{"compound": "elementary step CH2CCH2* + * → CH2CCH* + H* on Ir(211)", "method": "rev-vdW-DF2", "transition-state C–H bond length for the bond being broken [Å]": 1.33, "rigid-slab imaginary frequency at the first-order saddle point, given as a positive number [1/cm]": 158, "net adsorbate charge at the transition state from Bader analysis [e]": -0.30, "ZPE(TS) − ZPE(reactant state) [eV]": -0.12}
{"compound": "W at the Σ5 (210)[001] symmetric tilt grain boundary in fcc Cu", "system": "one solute atom per 0.86 nm²", "method": "r²SCAN", "remark": "only its sign was checked against measurements", "change in Griffith work of interfacial separation per solute atom (Rice-Wang, negative if embrittling), solute at the energetically preferred site on either fracture surface [eV]": -0.14, "segregation-induced change in ideal work of fracture per unit area, solute at its most stable site on either fracture surface [J m⁻²]": -0.03}
{"compound": "zinc blende Si0.5Ge0.5", "system": "germanium vacancy (V_Ge), an ordered alloy, charge -2, spin 1, about D2d symmetry, nucleus: Si with 4 Ge at 2.40 to 2.44 Å, 4.24 Å from the atom with the most spin, mean of 4 alike", "method": "DD-PBE0 on HSE06 geometries", "remark": "a lower, rearranged state exists; the state is in doubt", "local spin population from Voronoi analysis [electrons]": 0.038}
{"compound": "a-TiO2(101) (a = anatase), initially bare, with 5.2 O per nm² each replaced by 2 Cl", "system": "periodic surface cell, 1.16 nm² in area", "method": "r2SCAN+rVV10", "initial mean Bader charge of surface Ti later bonded to 1 added Cl [e]": 2.34, "mean Bader charge of surface Ti bonded to 1 added Cl, after modification [e]": 2.32, "mean d(Ti–O) of intact back bonds, pre-modification, surface Ti receiving 1 added Cl [Å]": 1.999, "mean Ti–O back-bond length after modification, intact back bonds of surface Ti bonded to 1 added Cl [Å]": 1.927}
{"compound": "tungsten (110) surface, bare before adsorption, with 10.6 × 10¹⁴ Cl atoms/cm² adsorbed", "system": "removal of one surface atom as WCl5(g), periodic surface cell, 0.85 nm² in area", "method": "rev-vdW-DF2//r2SCAN+rVV10", "remark": "not checked against measurements; an upper bound", "minimum removal energy over the sites sampled, any ligands coming from the surface [eV]": 7.57}
{"compound": "gas-phase dissociative electron attachment e⁻ + CoMe(CO)4 → Co(CO)4 + CH3⁻", "method": "PBE0-D3(BJ)//ωB97X-D3(BJ)", "remark": "not checked against measurements; the double hybrid and the other functionals disagree", "0 K thermochemical threshold energy [eV]": 1.63}
{"compound": "bare TiN(100) surface", "system": "C atom (bonded to H and 2 O) of intact adsorbed HCOOH, adsorbed at an areal density of 0.86/nm²", "method": "RPBE ΔSCF on r2SCAN+rVV10 geometries", "remark": "its lab check passed, but had no case like this; at best metastable, as a reacted form is lower", "binding energy of the C 1s photoemission line (zero at the Fermi level, calibrated using one measured line) [eV]": 287.33}
{"compound": "*AlHF2 → *AlF2 + *H on Al3Ti(110) (Al-terminated)", "method": "rev-vdW-DF2", "transition-state Al–H bond length for the bond being broken [Å]": 1.92, "rigid-slab imaginary frequency at the first-order saddle point, given as a positive number [1/cm]": 283, "net adsorbate charge at the transition state from Bader analysis [e]": -1.07, "ZPE(TS) − ZPE(reactant state) [eV]": -0.05}
{"compound": "pristine (-111) facet of m-HfO2", "system": "O atom (in ClMoO2; bonded to Mo, and to Hf of the surface; O-Mo 1.76 Å, O-surface Hf 2.29 Å) of the adsorbed product of the step MoO2Cl2 → MoO2Cl* + Cl*, adsorbed at an areal density of 0.76/nm²", "method": "HSE06 ΔSCF on r2SCAN+rVV10 geometries", "remark": "its lab check passed, but had no case like this; the product may have lower forms", "O 1s core-level binding energy (CLBE, from the surface's pre-adsorption vacuum level, aligned to one measured peak) [eV]": 536.61, "binding energy offset of the oxygen 1s photoemission peak from the substrate's own peak [eV]": 1.12}
{"compound": "amorphous InGaZnO4", "system": "In atom (bonded to 6 O; 3.68 Å from the defect) at an O vacancy holding two H (charge +2; as one H on metal and a hydroxyl; the missing O was bonded to 2 Ga and 1 Zn; nearest metals Ga at 2.0 Å, Zn at 2.1 Å, Ga at 2.5 Å, Ga at 3.1 Å and In at 3.4 Å)", "method": "r²SCAN", "remark": "not checked against measurements; a learned potential made the glass; without the cell's charged background, about 0.2 eV higher per unit of positive charge; with the core hole its sign may differ", "initial-state In 1s core-level binding energy shift relative to the In average in the defect-free film [eV]": -0.16, "initial-state ΔBE(In 1s) vs. the same atom without the defect [eV]": 0.02}
{"compound": "trisilylamine adsorbed on dried amorphous SiO2, with strained, exposed Si and 1.4 free OH per nm²", "system": "coverage 0.69 × 10¹⁴ cm⁻², molecular state", "method": "rev-vdW-DF2//r2SCAN+rVV10", "remark": "the same calculation in r2SCAN+rVV10 missed its lab check; one small patch, and a learned potential made the glass; the surface is metastable, as it has a lower form; at best metastable, as a reacted form is lower in r2SCAN+rVV10", "adsorption energy (negative if bound) [eV]": -1.18}
{"compound": "Au_6/ML-MoS2 (ML = monolayer)", "system": "most stable isomer lying flat on the surface", "method": "r2SCAN+rVV10", "remark": "the flat form isn't level", "shortest intracluster Au–Au distance [Å]": 2.62, "shortest distance to a surface S atom [Å]": 2.40, "total Bader charge of the cluster [e]": 0.05, "sum of the Hirshfeld spin moments of the cluster atoms [μ_B]": 0.0, "binding energy of the cluster to the surface, relative to the free cluster in the same frozen geometry (positive if bound) [eV]": 2.83}
{"compound": "Li2MgIn", "space_group": "Fm-3m", "method": "GGA-PBEsol", "remark": "not checked against measurements", "ρ₀ × λ, isotropic constant electron mean free path [×10⁻¹⁶ Ω m²]": 11.3}
{"compound": "amorphous In-Ga-Zn oxide (In:Ga:Zn = 3:1:2)", "system": "O atom (bonded to 2 In, 1 Ga and 1 Zn; 3.55 Å from the defect) at interstitial H (charge -1; as a hydroxyl; nearest metals Zn at 2.3 Å, Zn at 2.5 Å, In at 2.8 Å, In at 2.8 Å and Zn at 2.9 Å)", "method": "r²SCAN", "remark": "such values missed their lab check; a learned potential made the glass; it may ionize in a larger cell; metals trap two of the electrons, and in HSE06 such forms are almost never as stable as charge +1", "NQCC C_Q for ¹⁷O [MHz]": 2.40, "quadrupolar asymmetry": 0.12}
{"compound": "Al/Ta co-substituted Pca2₁ Hf0.5Zr0.5O2 (Al on 6.25% of cation sites, Ta on 6.25% of cation sites)", "system": "(001) film with εxx = εyy = -2% in the film plane, one quasirandom Hf14Zr14Al2Ta2O64 supercell, monodomain, index 1 for the long axis, index 3 for the polarization direction relative to fluorite", "method": "r2SCAN+rVV10", "remark": "not checked against measurements", "effective piezoelectric coefficient d33,f of a clamped film along the film normal [pm/V]": -2.14}
{"compound": "reaction SnClI(g) + e⁻ → SnI⁺(g) + Cl(g) + 2e⁻", "method": "r2SCAN-D4//ωB97X-D3(BJ)", "remark": "not checked against measurements", "0 K thermochemical threshold energy [eV]": 10.92}
{"compound": "Cr-doped zinc-blende AlN (41.7% of cations replaced)", "system": "fully relaxed Al28Cr20N48 supercell, one special quasi-random structure", "method": "r2SCAN+rVV10", "remark": "not checked against measurements; an electronic state is unsure", "lattice constant a [Å]": 4.410}
{"compound": "aqueous cleavage of the Si-O bond of SiF2-O in the ring SiF2O(SiH2O)4 (a cluster model of SiO2) by OH⁻", "system": "3 additional explicit water molecules, 1 M etchant, associative mechanism", "method": "LC-ωPBE-D3(BJ)/SMD//B3LYP-D4", "remark": "this method missed its lab check", "free energy of the pre-reaction complex with respect to the isolated reactants at 25 °C [kJ/mol]": 42.3, "relative Gibbs energy of the intermediate adduct (25 °C, separated reactants taken as zero) [kJ/mol]": -57.1, "ΔG of TS2 vs. separated reactants (Si–O cleavage, 25 °C) [kJ/mol]": 8.3, "relative Gibbs energy of the post-reaction complex (25 °C, separated reactants as zero) [kJ/mol]": -44.1}
{"compound": "octafluorocyclobutane adsorbed on AlN(0001), with NH2 on three in four of the top Al atoms and NH3 on the rest", "system": "coverage 1.00 × 10¹⁴ cm⁻², molecular state", "method": "ωB97M-V//r2SCAN+rVV10", "remark": "not checked against measurements; the slab has an unscreened polarization field", "adsorption energy (negative if bound) [eV]": -0.42}
{"compound": "hydroxylated monoclinic ZrO2(-111) (bridging OH density 4.5 nm⁻²)", "system": "band of the rock of CH3 bonded to Si (mixed with the antisymmetric Si-C stretch of CH3 bonded to Si; the 3rd highest in wavenumber of 3 such; 2 modes per cell) at the reacting site after the step O-H* + SiMe3(NMe2) → O-SiMe3* + HNMe2, computational cell 1.3 nm² in area", "method": "r2SCAN+rVV10", "remark": "not checked against measurements; the product may have lower forms", "per-cell infrared absorption intensity for light polarized normal to the surface [km/mol]": 0.1}
{"compound": "aluminum (100) surface, bare before adsorption, with 0.8 × 10¹⁴ H atoms/cm² adsorbed", "system": "reaction H(g) → H(surface), periodic surface cell, 1.27 nm² in area", "method": "r2SCAN+rVV10", "remark": "this method missed its lab check", "mean ΔE_rxn from zero up to this coverage [eV]": -2.30}
{"compound": "gas-phase negative ion formation via e⁻ + RuCl2 → RuCl + Cl⁻", "method": "ωB97M-V//ωB97X-D3(BJ)", "remark": "not checked against measurements", "0 K thermochemical threshold energy [eV]": 0.23}
{"compound": "gas-phase negative ion formation via e⁻ + CrO2H2 → Cr(O)H2 + O⁻", "method": "B2GP-PLYP-D3(BJ)//ωB97X-D3(BJ)", "remark": "not checked against measurements; the double hybrid and the other functionals disagree; spin-contaminated", "0 K thermochemical threshold energy [eV]": 4.80}
{"compound": "Ir on Pt's site beside a vacancy of S in free-standing monolayer 1T-PtS2", "method": "dielectric-dependent range-separated hybrid r2SCAN", "favored charge state with the Fermi energy at the gap centre [e]": 0.00, "highest accessible stable charge state q [e]": 1, "minimum stable defect charge q_min [e]": -1}